First-principles data

According to r2SCAN+rVV10, a neutral Te vacancy in Ca5Sb2Te2 [Cmce] has a total magnetic moment change ΔM upon vacancy formation of 0.00 μB. At the r2SCAN+rVV10 level, HfTiCdN [P3̄m1] (spin polarization neglected) shows a formation energy per atom of -1.08 eV per atom. According to r²SCAN, SrWO4 [P21/c] has a mean atomic volume of 14.9 Å³/atom. According to r²SCAN, HfNbSn [Cmce] has a mean atomic volume of 20.9 Å³/atom.